DFT results

surface of dried amorphous SiO2, with exposed Si atoms under strain and 1.4 free OH per square nanometre, C atom (in C3H7Cl2Si; bonded to 3 H and C) of reacted Si(nPr)Cl3 (split into C3H7Cl2Si (on O) and Cl (on Si)), at a coverage of 0.69/nm² / r2SCAN ΔSCF on r2SCAN+rVV10 geometries (remark: its lab check passed, but had no case like this; one small patch, and a learned potential made the glass; the surface is metastable, as it has a lower form; other products may be lower) / BE(C 1s) relative to E_vac of the surface prior to adsorption (single-line experimental calibration) 290.44 eV
CHNH2* → CHNH* + H* on Hf/N-terminated HfN(100) / rev-vdW-DF2 (remark: not checked against measurements; the program warned about an electronic state) / ΔE_rxn (species adsorbed separately) -0.98 eV